SrCaAu2Ga2 in P-3m1 was studied in HSE (remark: doubtful: it includes the strain energy of another functional's geometry), where its E_f equals -0.7 eV per atom.